Computed values

According to transition-state theory on r²SCAN+rVV10 (no better than guessing on published processes), the initial uptake of dichlorobis(cyclopentadienyl)hafnium with no inhibitor on bare C54-TiSi2(001) vs. a-SiO2 (4.1 OH/nm²) (precursor gas at 10 Pa) (remark: this method missed its lab check on sticking probabilities; first steps on ideal surfaces, not a film's selectivity; one patch of a glass that a learned potential made; the limits are for a further step that takes 1 s or no time; the reference surface relaxed to a lower form; the slab has a lower form; this approach missed its lab check on selectivity; uptake on SiO2 may be too low; uptake on TiSi2(001) may be too high) has a lower-bound log₁₀ uptake-rate ratio, TiSi2(001)/SiO2, at 150 °C of 0.0 and an upper end of the estimated range of log10 of the TiSi2(001)-to-SiO2 uptake rate ratio at 150 °C of 2.0.